DFT results

* ZrTiVN3 in P3m1, Cl substituting for N (next to 3 Ti and 3 V), 16.7% Cl: rSCAN density of states within about 0.4 eV of the Fermi energy 0.544 states/eV per atom
* ordered Sb2Se2.5S0.5, nanosheet: HSE06@PBE electron affinity 4.14 eV
* BInP2, (11-20) surface slab, thickness ≈ 7 Å, indices referred to the ordered cell, Sb substituted for the outermost P: DFT (PBE) electron affinity 4.24 eV
* NbO5Ta (100) surface in Pmn2_1, #31, t_film = 9.6 Å: DFT (PBEsol) valence band maximum below the vacuum level 6.21 eV
* Ga5P2As3 in Imm2, (100) surface, 3.9 Å film: DFT (PBEsol) surface energy 0.62 J/m2
* Ba2ClCuO2 in R-3m, #166, neutral Cu vacancy (VCu), supercell of 24 atoms: DFT (PBE) cell spin magnetic moment 1 Bohr magnetons, maximum local spin moment 0.141 Bohr magnetons
* AlGa2InO6 in R3, #146, Ga-site Cd (CdGa) (site 2 of 2), substitution level 1/8: DFT (PBEsol) a 5.110 Å, c lattice constant 13.80 Å, mean dopant–neighbour distance over the 6 closest atoms 2.243 Å, lattice volume change on a per-atom basis 2.448 %
* NiPtSi2 (010) surface in Pmc2_1, #26, t_film = 17.3 Å: DFT (PBEsol) surface energy 2.33 J/m2
* Al3Ga2InN6 in Cm, #8, In-site Zn (ZnIn), substitution level 1/4: DFT (PBEsol) cell spin magnetic moment 0.947 Bohr magnetons, maximum local spin moment 0.195 Bohr magnetons
* demicheleite-(Br) (BiBrS), neutral S on the Br site (SBr), supercell of 24 atoms: r²SCAN+D4 cell spin magnetic moment 1 Bohr magnetons, maximum local spin moment 0.493 Bohr magnetons
* Cd5ZnS5Se in P2, Sb substituting for S (site 2 of 3), 1 in 10: DFT (PBEsol) substitutional energy 2.31 eV
* LaSbTe, (100) surface slab, with a thickness of about 9 Å, orientation given in the ordered crystal's own axes: DFT (PBEsol) (remark: doubtful: the gap is so narrow that the bands may be crossed or inverted) calculated direct band gap 0.165 eV